{"formula": "AlN(10-10) with one OH on each surface Al atom and one H on each surface N atom", "case": "Cl atom (bonded to Hf; one of 4 alike) of intact adsorbed HfCl4, coverage 1.08 per nm²", "xc": "HSE06 ΔSCF on r2SCAN+rVV10 geometries", "remark": "its lab check passed, but had no case like this; the surface is metastable, as it has a lower form", "chlorine 2p3/2 ionisation energy referred to the adsorbate-free surface's vacuum level after calibration against a single measured line [eV]": 203.19}
{"formula": "uncovered (111) face of CoSi2 with a terminal silicon–cobalt–silicon trilayer", "case": "Cl atom (bonded to Ta; Cl-Ta 2.28 Å; one of 2 alike) of intact adsorbed TaCl5, coverage 0.91 per nm²", "xc": "r2SCAN ΔSCF on r2SCAN+rVV10 geometries", "remark": "its lab check passed, but had no case like this; at best metastable, as a reacted form is lower", "Fermi-referenced Cl 2p3/2 XPS binding energy calibrated to a single measured peak [eV]": 198.44}
{"formula": "hydroxylated α-Al2O3(0001) termination with 15.3 μ-OH/nm²", "case": "Cl atom (in Cl5Si2; bonded to Si; accepting an H bond from O; Cl-Si 2.19 Å; one of 3 alike) of the adsorbed product of the step O-H* + Si2Cl6 → O-Si(SiCl3)Cl2* + HCl (SiCl3 = trichlorosilyl), coverage 0.73 per nm²", "xc": "r2SCAN ΔSCF on r2SCAN+rVV10 geometries", "remark": "its lab check passed, but had no case like this; the product may have lower forms", "chlorine 2p3/2 ionisation energy referred to the adsorbate-free surface's vacuum level after calibration against a single measured line [eV]": 202.45}
{"formula": "clean RuAl(110) slab", "case": "Cl atom (in Cl4W; bonded to W, and to Ru of the surface) of reacted WCl6 (split into Cl4W (on Al and Ru) and 2 × Cl (on Al and Ru)), coverage 1.00 per nm²", "xc": "r2SCAN ΔSCF on r2SCAN+rVV10 geometries", "remark": "its lab check passed, but had no case like this; other products may be lower", "Fermi-referenced Cl 2p3/2 XPS binding energy calibrated to a single measured peak [eV]": 198.72}